Calculated properties

Task: estimate the r2SCAN meta-GGA result for Tm3Al2 (P42/mnm).
Answer: dNN(Al–Al) 2.72 Å and dNN(Tm–Al) 3.01 Å

Q: What does r2SCAN meta-GGA give for Ti₆SnBi (Amm2)?
A: The mean atoms-in-molecules (AIM) basin volume for Ti is 14.6 Å^3, the mean atoms-in-molecules (AIM) basin volume for Sn is 28.9 Å^3 and the mean atoms-in-molecules (AIM) basin volume for Bi is 30.0 Å^3.

Q: What does r²SCAN + spin-orbit coupling give for Cs₂PdBrCl₅ (I4mm)?
A: The VB spin splitting is 0.00 meV and the conduction band spin-splitting energy is 0.00 meV.

Q: What does r²SCAN+rVV10 give for Rb₂PbZnCl₆ (R3̄)?
A: The energy above the convex hull is 52 meV atom⁻¹, the cohesive energy Ec is 3.21 eV per atom, the density is 3.85 g/cm^3 and the formation energy with SOC is -1.750 eV per atom.

Q: What does r2SCAN meta-GGA give for MgIn₅ (P4/mmm)?
A: The average Mg Bader charge is 1.37 e and the average In Bader charge is -0.27 e.

Q: What does r²SCAN+U give for BaMn₂F₆ (P3̄1m)?
A: The average Ba Bader charge is 1.76 e, the average Mn Bader charge is 1.64 e and the average F Bader charge is -0.84 e.

Q: What does r2SCAN meta-GGA give for ScZn₂Al (Ama2)?
A: The average Sc Bader charge is 1.40 e, the average Zn Bader charge is -0.62 e and the average Al Bader charge is -0.15 e.

Task: estimate the r²SCAN+rVV10 result for CsTlPbBi₂ (I4̄m2).
Answer: formation energy -0.27 eV per atom